DFT results

Crystal  Symmetry  Functional  max. static d$_{eff}$ (all polarizations parallel) [pm/V]  Static powder d$_{eff}$ [pm/V]
Li(NH3)I  Cmc21  r2SCAN, static, by perturbation theory  1.39  0.79